First-principles data

silyl-transfer reaction GaF3 + SiH2Cl2 → Ga(SiHCl2)F2 + HF in the gas phase by PBE0-D3(BJ)//ωB97X-D3(BJ) (remark: not checked against measurements) => activation enthalpy at 298 K (from separated reactants, singlet path) 114.4 kJ/mol
silyl-transfer reaction RuCl2(CO)3 + SiH4 → Ru(SiH3)Cl(CO)3 + HCl in the gas phase by PBE0-D3(BJ)//ωB97X-D3(BJ) (remark: not checked against measurements) => activation enthalpy at 298 K (from separated reactants, singlet path) -6.6 kJ/mol
the gas-phase insertion WF6 + SiCl2 → W(SiCl2F)F5 by ωB97M-V//ωB97X-D3(BJ) (remark: this method missed its lab check on activation energies) => activation enthalpy at 298 K (from separated reactants, singlet path) 47.5 kJ/mol
gas-phase reaction Ru(Me-amd)2(CO)2 + NH3 → Ru(NH2)(Me-amd)(CO)2 + HMe-amd, Me-amd: N,N'-dimethylacetamidinato by ωB97M-V//PBE0-D3(BJ) (remark: not checked against measurements; the saddle lies below the separated products; the reactants first form a complex; the barrier from the reactants' complex may be much higher) => activation enthalpy at 298 K (one step, from separated reactants) -11.6 kJ/mol, Gibbs energy of activation at 298 K and 1 bar (one step, from separated reactants) 40 kJ/mol, Gibbs energy of activation at 500 K and 1 bar (one step, from separated reactants) 73 kJ/mol, Gibbs energy of activation at 700 K and 1 bar (one step, from separated reactants) 104 kJ/mol
gas-phase ligand exchange between AlCl3 and SiH(CH3)3 to form AlHCl2 and SiCl(CH3)3 by PBE0-D3(BJ)//ωB97X-D3(BJ) (remark: not checked against measurements; the saddle lies below the separated products) => activation enthalpy at 298 K (from separated reactants, singlet path) 28.0 kJ/mol
gas-phase abstraction pathway from Al(C2H5)3 + OH to Al(C2H4)(C2H5)2 + H2O by PBE0-D3(BJ)//ωB97X-D3(BJ) (remark: the same calculation in ωB97M-V missed its lab check on activation energies; the saddle lies below the separated products) => activation enthalpy at 298 K (from separated reactants, doublet path) -178.6 kJ/mol
the gas-phase reaction GeF4 + H2S → GeF3(SH) + HF by r2SCAN-D4//PBE0-D3(BJ) (remark: not checked against measurements; the barrier from the reactants' complex may be much higher) => activation enthalpy at 298 K (one step, from separated reactants) 61.5 kJ/mol
gas-phase ligand exchange between TaF5 and Si2H6 to form TaHF4 and SiH3SiH2F by ωB97M-V//ωB97X-D3(BJ) (remark: not checked against measurements) => activation enthalpy at 298 K (from separated reactants, singlet path) 64.4 kJ/mol
gas-phase abstraction Ru(EtCp)(dmpd) + OH → Ru(cyclo[C(CH2CH2)CHCHCHCH])(dmpd) + H2O, dmpd: 2,4-dimethylpentadienyl by PBE0-D3(BJ)//ωB97X-D3(BJ) (remark: the same calculation in ωB97M-V missed its lab check on activation energies; the saddle lies below the separated products) => activation enthalpy at 298 K (from separated reactants, doublet path) -32.4 kJ/mol
gas-phase reaction Si(CH3)3(N(C(CH3)(NCH3))(CH3)) → Si(CH2)(CH3)(N(C(CH3)(NCH3))(CH3)) + CH4 by ωB97M(2)//PBE0-D3(BJ) (remark: the same calculation in ωB97M-V missed its lab check on main-group barriers) => activation enthalpy at 298 K (one step) 329.9 kJ/mol
gas-phase ligand exchange between MoO2Cl2 and Al(CH3)3 to form MoO2(CH3)Cl and Al(CH3)2Cl by r2SCAN-D4//ωB97X-D3(BJ) (remark: not checked against measurements) => activation enthalpy at 298 K (from separated reactants, singlet path) -46.3 kJ/mol
gas-phase reaction WF6 + Si(OH)(NH2)3 → W(OSi(NH2)3)F5 + HF, second reactant: a molecular model of a silanol on nitride; surface modeled: silicon nitride by ωB97M-V//ωB97X-D3(BJ) (remark: not checked against measurements) => activation enthalpy at 298 K (from separated reactants, singlet path) 42.9 kJ/mol
the gas-phase reaction Fe(dmap)2 + H2O → Fe(OH)(dmap) + Hdmap, dmap: 1-dimethylamino-2-propoxo by ωB97M(2)//PBE0-D3(BJ) (remark: not checked against measurements; the saddle lies below the separated products; a ground state's spin is unsure; the reactants first form a complex; the barrier from the reactants' complex may be much higher) => activation enthalpy at 298 K (one step, from separated reactants) -26.7 kJ/mol
gas-phase reaction Al(Me-amd)(CH3)2 → Al(CH3)3 + CH3NCNCH3, Me-amd: N,N'-dimethylacetamidinate by PBE0-D3(BJ) (remark: the same calculation in ωB97M-V missed its lab check on main-group barriers; the saddle lies below the separated products; a bond opens before this saddle, over an unknown barrier) => activation enthalpy at 298 K (one step) 247.7 kJ/mol, activation entropy at 298 K and 1 bar (one step) 10 J/(mol K)
gas-phase ligand exchange between AlF3 and SiH2Cl2 to form AlHF2 and SiHCl2F by ωB97M-V//ωB97X-D3(BJ) (remark: not checked against measurements) => activation enthalpy at 298 K (from separated reactants, singlet path) 28.8 kJ/mol
gas-phase reaction AlEt2Cl → AlHEtCl + C2H4 by ωB97M-V//PBE0-D3(BJ) (remark: this method missed its lab check) => activation enthalpy at 298 K (one step) 139.6 kJ/mol, Gibbs energy of activation at 298 K and 1 bar (one step) 144 kJ/mol, Gibbs energy of activation at 500 K and 1 bar (one step) 145 kJ/mol, Gibbs energy of activation at 700 K and 1 bar (one step) 146 kJ/mol